Simulation summary

Q: What does transition-state theory with Eckart tunneling on r²SCAN-D4//ωB97X-D3(BJ) give for the exchange reaction AlH(CH$_3$)$_2$(g) + GeH$_4$(g) → AlH$_2$(CH$_3$)(g) + GeH$_3$CH$_3$(g) (remark: not checked against measurements)?
A: The log₁₀ of the rate coefficient in cm³ molecule⁻¹ s⁻¹ at 100 °C in the high-pressure limit is -28.4, the log₁₀ of the rate coefficient in cm³ molecule⁻¹ s⁻¹ at 200 °C in the high-pressure limit is -25.2, the log₁₀ of the rate coefficient in cm³ molecule⁻¹ s⁻¹ at 300 °C in the high-pressure limit is -23.2 and the log₁₀ of the rate coefficient in cm³ molecule⁻¹ s⁻¹ at 400 °C in the high-pressure limit is -21.7.

Q: What does HSE06 on r²SCAN geometries give for an In atom (bonded to 6 O; 2.49 Å from the defect) at interstitial H (charge +1; as a hydroxyl; nearest metals Ga at 2.4 Å, In at 2.5 Å, Zn at 2.6 Å, Zn at 2.7 Å and In at 3.2 Å) in amorphous InGaZnO_x (In/Ga/Zn molar ratio 2/1/3) (remark: such values missed their lab check, which had only other elements; a learned potential made the glass; includes a lasting rearrangement of the glass)?
A: The C_Q(¹¹⁵In) is 183 MHz.

Task: estimate the HSE06 at r²SCAN's lattice result for a complex of a B-for-C substitution and a Cl-for-C substitution (B$_\text{C}$–Cl$_\text{C}$) in 4H-SiC (4H polytype, charge -2, C1 symmetry, local vibrational mode: the only one, mainly a stretch of Si-B) (remark: may lie within the host's longitudinal optical band).
Answer: wave number within the harmonic approximation 975 cm-1

Task: estimate the DFT (r2SCAN) result for a complex of an In-for-Ga substitution and a N interstitial (In$_\text{Ga}$–N$_\text{i}$) in GaN (net spin 1 μB at charge 0 and 0 μB at charge -1) (remark: the pair isn't bound at some charges; such barriers missed their lab check, and real ones can be far lower).
Answer: classical barrier to electron trapping by the defect in charge state 0, from configuration-coordinate curves 0.09 eV, nonradiative electron capture barrier in the Marcus approximation, charge state 0 before capture 0.08 eV, classical hole-capture energy barrier from the crossing of the configuration-coordinate curves, initial charge -1 0.85 eV and ΔE$_b$ for h⁺ capture (Marcus), initial charge state -1 0.51 eV

Q: What does PBEsol on HSE06 geometries give for an O vacancy (charge +2; 6.2 Å into the amorphous SiO2 from the interface; nearest its centre are O at 2.1 Å, O at 2.1 Å and O at 2.2 Å) in a stack of monoclinic HfO2(001) on amorphous SiO2 (remark: atoms' shifts narrowly missed their lab check; one small model of the interface; includes a wider rearrangement of the stack; not converged with the cell's size)?
A: The defect-induced initial-state Si 2p core-level shift for one atom 3.8 Å from the defect center is 0.28 eV, the defect-induced initial-state O 1s binding-energy shift for one atom 3.8 Å from the defect center (lower-valued of 2 site types at that distance) is -0.19 eV, the defect-induced O 1s core-level binding energy shift (initial-state approximation, single atom at 3.8 Å from the defect centre, higher-valued of 2 groups there) is 0.14 eV, the defect-induced initial-state O 1s core-level shift for one atom 3.9 Å from the defect center is 0.48 eV and the defect-induced initial-state Si 2p core-level shift for one atom 3.9 Å from the defect center is 1.59 eV.

Task: estimate the DFT (r2SCAN) result for Pmc21 MgZnO$_2$ doped with 1.3×10^21 cm^-3 W on Mg sites (6.25% substitution) (ordered alloy, periodic array of neutral dopants, at the undoped r2SCAN lattice, site symmetry m, no spin-orbit coupling) (remark: not checked against measurements; another form is close in energy, and other methods may prefer it).
Answer: mean position of the majority-spin W d resonance in the conduction band with respect to the valence band top 4.69 eV, bottom of the W d level in the majority-spin channel of the conduction band, relative to the valence band maximum 4.52 eV, top of the W d level in the majority-spin channel of the conduction band above the valence band maximum 5.03 eV, occupancy of the W d level in the conduction band, majority spin 0.0 % and fraction on W of the W d level in the majority-spin conduction band 54 %

Task: estimate the LAK with a full core hole on r²SCAN geometries result for an O atom (neighbours Ga at 1.80 Å (which has 4 O), Ga at 1.87 Å (5 O), In at 2.19 Å (6 O); 2.49 Å from the defect) at an O vacancy (charge +2; the missing O was bonded to 2 In and 2 Ga; nearest metals In at 2.1 Å, Ga at 2.4 Å, Ga at 2.5 Å, In at 2.5 Å and Ga at 3.6 Å) in amorphous In-Ga-O with In:Ga = 1:2 (1 eV broadening, energy scale calibrated to ZnO's measured peak) (remark: not checked against measurements; a learned potential made the glass).
Answer: O K-edge absorption cross section at the 1st of 3 peaks 0.98 Mb, O K-edge XANES peak height (absolute cross section, 2nd of 3 peaks) 0.99 Mb and O K-edge XANES peak cross-section (peak 3 of 3) 0.51 Mb

Q: What does RPBE//rev-vdW-DF2 give for adsorbed atomic I on Si-terminated CoSi$_2$(111) precovered with CO at 3.6 × 10¹⁴ cm⁻² (1.12 nm² cell) (remark: the same calculation in rev-vdW-DF2 missed its lab check on clean surfaces)?
A: The chemisorption or physisorption energy (negative if bound) is -1.60 eV and the E$_{ads}$ − E$_{ads}$(clean surface), positive if weaker is 0.36 eV.

Q: What does r²SCAN+rVV10 give for the reaction P-O + HBr → P-Br + H-O of one molecule with one P-O bond in Si$_{28}$B$_6$P$_4$O$_{75}$ model of BPSG with three B and two P for every 14 Si (at one 1.56 Å bond picked as typical, with the attacked P bonded to 4 O, and the leaving O to 1 P and 1 Si at an angle of 138° to the bond, before the molecule comes) (remark: the glass is a bond-switching model)?
A: The Bader effective charge of the P being attacked is 3.77 e and the Bader charge on the leaving O atom is -1.59 e.

Task: estimate the LAK on r²SCAN geometries result for an O atom (bonded to 1 In, 1 Ga and 1 Zn; 3.60 Å from the defect) at an O vacancy (charge +2; the missing O was bonded to 2 In and 1 Ga; nearest metals Ga at 2.0 Å, In at 2.4 Å, In at 2.4 Å, Zn at 3.1 Å and Ga at 3.3 Å) in amorphous InGaZnO_x (In/Ga/Zn molar ratio 2/1/2) (remark: such values missed their lab check; a learned potential made the glass).
Answer: NQCC C_Q for ¹⁷O 5.32 MHz

Task: estimate the HSE06 on r²SCAN+rVV10 geometries result for perovskite-phase SrZrO$_3$ with 1 zinc and 2 niobium co-substituted for zirconium in every 8 formula units (lowest arrangement found, stress-free, space group P-1) (remark: not checked against measurements).
Answer: calculated bandgap energy 3.86 eV

Q: What does G0W0@ωB97X-D3(BJ)//ωB97X-D3(BJ) give for gaseous InMe(OAc) (name: (acetato)(methyl)indium) (remark: not checked against measurements)?
A: The binding energy of occupied level 1 counted down from the HOMO, degenerate levels counted once is 7.7 eV, the binding energy of occupied level 2 counted down from the HOMO, degenerate levels counted once is 10.0 eV, the binding energy of occupied level 3 counted down from the HOMO, degenerate levels counted once is 10.6 eV, the binding energy of occupied level 4 counted down from the HOMO, degenerate levels counted once is 10.7 eV, the binding energy of occupied level 5 counted down from the HOMO, degenerate levels counted once is 11.0 eV and the binding energy of occupied level 6 counted down from the HOMO, degenerate levels counted once is 12.6 eV.

Q: What does DD-RSH-CAM give for a Ru-for-Al substitution (Ru$_\text{Al}$) in In$_3$AlAs$_4$ (space group P$\bar{4}$3m, #215) (an ordered alloy) (remark: a charge may not be stable)?
A: The lowest charge state that is stable is -1 e.

Task: estimate the PBEsol on HSE06 geometries result for a Si dangling bond (backed by three Si, a model of the Pb1 centre) with added S (charge 0; spin moment 1 μB; 0.3 Å into the Si from the interface; nearest its centre are Si at 1.0 Å, S at 1.0 Å and Si at 2.2 Å) in a stack of SiO$_2$ on (001) silicon (remark: atoms' shifts narrowly missed their lab check; one small model of the interface).
Answer: defect-induced initial-state Si 2p core-level shift for one atom 1.0 Å from the defect center 0.49 eV, defect-induced initial-state Si 2p core-level shift for one atom 2.2 Å from the defect center 0.46 eV, defect-induced initial-state Si 2p core-level shift for one atom 3.0 Å from the defect center 0.01 eV, defect-induced initial-state Si 2p core-level shift for one atom 3.1 Å from the defect center 0.05 eV, defect-induced initial-state O 1s binding-energy shift for one atom 3.5 Å from the defect center (lower-valued of 2 site types at that distance) -0.10 eV and defect-induced O 1s core-level binding energy shift (initial-state approximation, single atom at 3.5 Å from the defect centre, higher-valued of 2 groups there) -0.02 eV

Task: estimate the r²SCAN+rVV10 result for a threefold-coordinated Ga atom with one dangling bond and three N neighbours, near the interface between SiO$_2$ and the polar faces of Al$_{0.25}$Ga$_{0.75}$N (0.6 Å into the Al0.25Ga0.75N from interface 1, the metal face, (0001), of Al0.25Ga0.75N against SiO2, total charge 0, reaction: among the atoms of Ga-H + HF, a step that breaks Ga-H and O-H and forms Al-F, Ga-O, Ga-O and H-H) (remark: one path at one site in one model; a more direct path may be much lower; may include a change elsewhere in the stack; more than one step, with one saddle converged; not checked against measurements).
Answer: E$_{TS}$ − [E(neutral passivated site) + E(HF, gas)] -0.59 eV

Q: What does PBEsol + Landauer transport give for Zn at the Σ5 (310)[001] symmetric tilt grain boundary in bcc Mo (substituting for Mo, 3.19 solute atoms per nm²) (remark: the same calculation in r2SCAN missed its lab check on pure metals' clean boundaries; may not be converged)?
A: The RA_doped − RA_clean is 0.257 fΩ m², the specific resistance is 0.895 fΩ m², the average electron reflection coefficient is 53.1 % and the ballistic Landauer conductance per unit area is 0.5936 ×10¹⁵ S/m².